{"compound": "Au2RhZn5", "space_group": "I4/mmm, #139", "method": "r²SCAN", "avg. Bader vol. (Rh) [Å³]": 17.9, "avg. Bader vol. (Au) [Å³]": 19.1, "avg. Bader vol. (Zn) [Å³]": 12.2}